Simulation summary

Task: estimate the r2SCAN meta-GGA result for Ba2NF (space group R-3m) (remark: without LO-TO splitting).
Answer: highest optical phonon frequency at Γ 391 cm⁻¹

Task: estimate the r2SCAN meta-GGA result for TiTaGaC (space group P-3m1) (remark: without LO-TO splitting).
Answer: highest optical phonon frequency at Γ 682 cm⁻¹

Q: What does PET-OMat-S (machine-learned potential) give for Sc4IrAg3 (space group P4/mmm) (remark: without LO-TO splitting)?
A: The highest optical phonon frequency at Γ is 264 cm⁻¹.

Task: estimate the PET-OMat-S (machine-learned potential) result for Co4CuAgAl2 (space group Cmmm) (+4.5% equibiaxial strain in (001), other strain components zero).
Answer: frequency of the lowest Γ-point optical mode (negative values denote imaginary frequencies) 11.21 cm⁻¹

Q: What does HISS give for IrNi4Zn5 (space group P4/mmm)?
A: The calculated bandgap is 0.00 eV.

Task: estimate the GGA-PBEsol result for Pb2SnSeTe2 (space group C2) (remark: doubtful: it relaxed to a cell whose proportions differ from the given one's by over 8%).
Answer: atomic volume 30.9 Å³/atom

Task: estimate the r2SCAN+D3(BJ)+SOC result for BeZnGe2N4 (space group I-4) (pressurized to 4.5 GPa).
Answer: atomic volume 9.9 Å³/atom

Task: estimate the DFT-LDA result for B2NP (space group P3m1) ((10-10)-plane biaxial strain: +3%).
Answer: E_strain 27.42 meV atom⁻¹ and half-trace of the in-plane stress tensor (compression negative) 16.56 GPa

Q: What does HSE06 hybrid DFT give for Cu2InAlS4 (space group I-42m)?
A: The atomic volume is 20.0 Å³/atom.

Task: estimate the r2SCAN meta-GGA result for HfO2 (space group Pca21) (+0.5% [100] uniaxial strain).
Answer: distance from O to its farthest first-shell neighbor 2.256 Å and average Poisson strain -0.115 %

Task: estimate the GGA-PBEsol result for C40 TaSi2 (pressurized to 10 GPa).
Answer: average DOS within approximately ±0.2 eV of the Fermi level 0.334 states/eV per atom

Task: estimate the HSE06+D3 result for P2O3 (space group R3m).
Answer: ρ_calc 2.129 g/cc, average nearest-neighbor distance ⟨d_NN⟩ 1.631 Å, lattice parameter a 4.897 Å and ⟨d_NN⟩ (P site, 3-fold coordination) 1.631 Å
When P2O3 (monoclinic, P21/m) is measured, the density is 2.136 g/cm³ (293 K).

Q: What does SOGGA11-X give for YSc3O8 (space group Cm)?
A: The calculated minimum direct band gap is 7.854 eV.

Task: estimate the PET-MAD-S 1.6 (machine-learned potential) result for KMgBi (space group P4/nmm) (pressurized to 2 GPa) (remark: without LO-TO splitting).
Answer: highest optical phonon frequency at Γ 293 cm⁻¹

Q: What does MS0 give for TiTa2Cr (space group P4/mmm)?
A: The calculated bandgap is 0.00 eV.

Q: What does GGA-PBEsol give for TaNi2 (space group Fd-3m)?
A: The frequency of the lowest Γ-point optical mode (negative values denote imaginary frequencies) is 92.20 cm⁻¹.

Q: What does AM05 give for β1-Cu3Al (+2% [001] uniaxial strain) (remark: without LO-TO splitting)?
A: The highest optical phonon frequency at Γ is 302 cm⁻¹.

Task: estimate the HSE06 hybrid DFT result for CuAlSeTe (space group Cc).
Answer: calculated bandgap 2.18 eV

Q: What does r2SCAN meta-GGA give for Fe5CoTe6 (space group R-3)?
A: The E_f is 0.08 eV per atom.

Task: estimate the DFT-LDA result for RuO2 (space group P42/mnm) (+3% equibiaxial strain in (110), other strain components zero).
Answer: average DOS within approximately ±0.2 eV of the Fermi level 0.632 states/eV per atom, E_strain 42.09 meV atom⁻¹ and half-trace of the in-plane stress tensor (compression negative) 21.19 GPa

Q: What does GGA-PBEsol give for AgSbO2 (space group C2/c) (remark: without LO-TO splitting)?
A: The highest optical phonon frequency at Γ is 624 cm⁻¹.

Q: What does r2SCAN-L give for epsilon-Ti2N (space group P42/mnm) (-1.5% uniaxial strain along [110])?
A: The average DOS within approximately ±0.2 eV of the Fermi level is 0.487 states/eV per atom, the E_strain is 3.519 meV atom⁻¹ and the tension-positive uniaxial stress is -5.812 GPa.

Task: estimate the rSCAN result for NaLiSe (space group F-43m).
Answer: calculated bandgap 3.08 eV

Q: What does r2SCAN meta-GGA give for CaGeN (space group P4/nmm)?
A: The lattice parameter a is 3.642 Å, the c is 7.172 Å, the ρ_calc is 4.423 g/cc and the average nearest-neighbor distance ⟨d_NN⟩ is 2.012 Å.

Task: estimate the r2SCAN meta-GGA result for In2GaAlAsP3 (space group Cm).
Answer: atomic volume 23.5 Å³/atom

Task: estimate the SevenNet-l3i5 (machine-learned potential) result for NaAgTe (space group P63/mmc).
Answer: stiffness matrix element C44 7.50 GPa, Poisson's ratio (Hill) 0.343, polycrystalline longitudinal sound velocity 2.875 km s⁻¹, shear sound speed (polycrystalline) 1.407 km s⁻¹ and Debye temperature from elastic constants 156.7 K

Q: What does r2SCAN meta-GGA give for Hf2Ti2P (space group P-3m1) (remark: without LO-TO splitting)?
A: The highest optical phonon frequency at Γ is 385 cm⁻¹.

Q: What does GGA-PBEsol give for Lu4SnC2Sb (space group P-6m2)?
A: The E_f is -0.70 eV per atom.

Task: estimate the GGA-PBEsol result for BeZn2S2Se (space group I-4m2).
Answer: frequency of the lowest Γ-point optical mode (negative values denote imaginary frequencies) 72.43 cm⁻¹, relative permittivity ε_r (electronic contribution, averaged over directions) 6.251, long-wavelength refractive index n_∞ averaged over polarisation directions 2.500 and linear birefringence (e-ray index minus o-ray index) 0.007

Task: estimate the r2SCAN meta-GGA result for Hf3VN4 (space group P-6m2).
Answer: phonon-limited basal-plane resistivity at room temperature 140.6 μΩ cm, phonon-limited electrical resistivity ρ_c at room temperature 58.02 μΩ cm, λ_e-ph 0.934 and electron mean free path at room temperature 1.873 nm

Q: What does r2SCAN+rVV10 give for SnPt2S4Se2 (space group P3m1) (+3% [1-100] uniaxial strain)?
A: The calculated minimum direct band gap is 1.000 eV.

Q: What does GGA-PBEsol give for ordered In0.2Ga0.4Al0.4P (space group I-4m2)?
A: The reciprocal of the direction-averaged inverse hole effective mass is 0.266 m_e, the Voigt–Reuss–Hill shear modulus is 44.70 GPa, the E_Hill is 113.4 GPa, the stiffness matrix element C11 is 150.0 GPa and the stiffness matrix element C12 is 33.39 GPa.